{"compound": "baddeleyite (zirconia)", "system": "vanadium-on-zirconium substitution, charge -2, spin 3/2, about C1 symmetry, nucleus: O with 2 Zr at 1.97 to 2.09 Å and 1 V at 2.05 Å, 2.05 Å from the atom with the most spin", "method": "HSE06", "¹⁷O HFC principal value Aii (lowest in magnitude) [MHz]": 1.79, "intermediate-magnitude principal value of the ¹⁷O hyperfine tensor [MHz]": 3.56, "principal component of A(¹⁷O) with the largest absolute value [MHz]": 4.03, "core-polarisation term of the isotropic ¹⁷O HFCC [MHz]": -0.15}
{"compound": "monoclinic hafnium oxide", "system": "Y_Hf–Mg_Hf complex, charge 0, spin 1/2, about C1 symmetry, nucleus: O with 3 Hf at 2.06 to 2.12 Å, 2.56 Å from the atom with the most spin", "method": "HSE06", "¹⁷O HFC principal value Aii (lowest in magnitude) [MHz]": -0.41, "intermediate-magnitude principal value of the ¹⁷O hyperfine tensor [MHz]": -0.53, "principal component of A(¹⁷O) with the largest absolute value [MHz]": -24.8, "core-polarisation term of the isotropic ¹⁷O HFCC [MHz]": 6.64}
{"compound": "MgO", "space_group": "Fm-3m", "system": "Na on Mg's site next to Ti on Mg's site, charge 0, spin 1/2, about Cs symmetry, nucleus: O with 1 Ti at 2.10 Å and 5 Mg at 2.12 to 2.13 Å, 2.1 Å from the atom with the most spin, mean of 2 alike", "method": "HSE06", "¹⁷O HFC principal value Aii (lowest in magnitude) [MHz]": 4.58, "intermediate-magnitude principal value of the ¹⁷O hyperfine tensor [MHz]": 5.04, "principal component of A(¹⁷O) with the largest absolute value [MHz]": -6.85, "core-polarisation term of the isotropic ¹⁷O HFCC [MHz]": 1.83}
{"compound": "beta-gallium oxide", "space_group": "#12", "system": "In_Ga–Fe_Ga complex, charge 0, spin 5/2, on the Ga site with 6 O at a mean 2.00 Å and the Ga site with 6 O at a mean 2.00 Å, about C1 symmetry, nucleus: O with 2 Ga at 1.83 to 1.94 Å and 1 Fe at 1.95 Å, 1.95 Å from the atom with the most spin", "method": "HSE06", "¹⁷O HFC principal value Aii (lowest in magnitude) [MHz]": -9.50, "intermediate-magnitude principal value of the ¹⁷O hyperfine tensor [MHz]": -12.5, "principal component of A(¹⁷O) with the largest absolute value [MHz]": -18.8, "core-polarisation term of the isotropic ¹⁷O HFCC [MHz]": 3.68}
{"compound": "HZO", "space_group": "#7", "system": "Ta_Hf–Al_Zr complex, polar orthorhombic phase, Hf and Zr in alternate (001) planes, charge +1, spin 1/2, about C1 symmetry, nucleus: O with 1 Al at 1.96 Å, 1 Hf at 2.32 Å and 1 Zr at 2.48 Å, with the most spin", "method": "HSE06", "remark": "a lower, rearranged state exists", "¹⁷O HFC principal value Aii (lowest in magnitude) [MHz]": 72.5, "intermediate-magnitude principal value of the ¹⁷O hyperfine tensor [MHz]": 72.9, "principal component of A(¹⁷O) with the largest absolute value [MHz]": -297, "core-polarisation term of the isotropic ¹⁷O HFCC [MHz]": 106}
{"compound": "alpha-Al2O3", "space_group": "R-3c", "system": "Hf on Al's site next to N on O's site, charge +1, spin 1/2, about C1 symmetry, nucleus: O with 4 Al at 1.85 to 2.02 Å, 2.62 Å from the atom with the most spin", "method": "HSE06", "¹⁷O HFC principal value Aii (lowest in magnitude) [MHz]": -7.49, "intermediate-magnitude principal value of the ¹⁷O hyperfine tensor [MHz]": -7.52, "principal component of A(¹⁷O) with the largest absolute value [MHz]": -31.2, "core-polarisation term of the isotropic ¹⁷O HFCC [MHz]": 6.17}
{"compound": "rutile GeO2", "space_group": "P42/mnm", "system": "Au on Ge's site, charge 0, spin 1/2, about C2h symmetry, nucleus: O with 2 Ge at 1.86 Å and 1 Au at 1.98 Å, 1.98 Å from the atom with the most spin, mean of 2 alike", "method": "HSE06", "¹⁷O HFC principal value Aii (lowest in magnitude) [MHz]": -33.5, "intermediate-magnitude principal value of the ¹⁷O hyperfine tensor [MHz]": -34.0, "principal component of A(¹⁷O) with the largest absolute value [MHz]": -56.9, "core-polarisation term of the isotropic ¹⁷O HFCC [MHz]": 5.52}
{"compound": "wurtzite zinc oxide", "space_group": "#186", "system": "Li_Zn–Ag_Zn complex, charge -1, spin 1/2, about Cs symmetry, nucleus: O with 1 Li at 1.92 Å and 3 Zn at 1.93 Å, 4.6 Å from the atom with the most spin", "method": "HSE06", "¹⁷O HFC principal value Aii (lowest in magnitude) [MHz]": -0.10, "intermediate-magnitude principal value of the ¹⁷O hyperfine tensor [MHz]": -0.15, "principal component of A(¹⁷O) with the largest absolute value [MHz]": -4.42, "core-polarisation term of the isotropic ¹⁷O HFCC [MHz]": 1.14}
{"compound": "α-quartz silica", "system": "Na_i–Al_Si complex, charge +1, spin 1/2, about C1 symmetry, nucleus: O with 1 Si at 1.68 Å and 1 Al at 1.81 Å, with the most spin", "method": "HSE06", "remark": "HSE06, which gave the structure, may spread the hole too far", "¹⁷O HFC principal value Aii (lowest in magnitude) [MHz]": 58.3, "intermediate-magnitude principal value of the ¹⁷O hyperfine tensor [MHz]": 58.7, "principal component of A(¹⁷O) with the largest absolute value [MHz]": -245, "core-polarisation term of the isotropic ¹⁷O HFCC [MHz]": 84.8}
{"compound": "HfSiO4", "space_group": "I41/amd", "system": "Si on Hf's site next to Si on Hf's site, charge -1, spin 1/2, about C1 symmetry, nucleus: O with 2 Si at 1.66 to 1.67 Å and 1 Hf at 2.31 Å, 1.67 Å from the atom with the most spin", "method": "HSE06", "remark": "this charge is never the stable one", "¹⁷O HFC principal value Aii (lowest in magnitude) [MHz]": -31.1, "intermediate-magnitude principal value of the ¹⁷O hyperfine tensor [MHz]": -31.6, "principal component of A(¹⁷O) with the largest absolute value [MHz]": -50.2, "core-polarisation term of the isotropic ¹⁷O HFCC [MHz]": 4.23}
{"compound": "cubic yttrium oxide", "system": "Zr_Y–Ge_Y complex, charge +1, spin 1/2, on the Y site with 6 O at a mean 2.28 Å and the Y site with 6 O at a mean 2.28 Å, about C1 symmetry, nucleus: O with 3 Y at 2.23 to 2.26 Å and 1 Ge at 2.46 Å, 2.46 Å from the atom with the most spin", "method": "HSE06", "remark": "this charge is never the stable one", "¹⁷O HFC principal value Aii (lowest in magnitude) [MHz]": -36.7, "intermediate-magnitude principal value of the ¹⁷O hyperfine tensor [MHz]": -36.8, "principal component of A(¹⁷O) with the largest absolute value [MHz]": -79.5, "core-polarisation term of the isotropic ¹⁷O HFCC [MHz]": 11.5}
{"compound": "anatase titanium dioxide", "system": "N_O–F_O complex, charge +1, spin 1/2, about Cs symmetry, nucleus: O with 3 Ti at 1.92 to 2.00 Å, 3.05 Å from the atom with the most spin, mean of 2 alike", "method": "HSE06", "remark": "this charge is never the stable one", "¹⁷O HFC principal value Aii (lowest in magnitude) [MHz]": -0.12, "intermediate-magnitude principal value of the ¹⁷O hyperfine tensor [MHz]": -0.43, "principal component of A(¹⁷O) with the largest absolute value [MHz]": -6.67, "core-polarisation term of the isotropic ¹⁷O HFCC [MHz]": 1.68}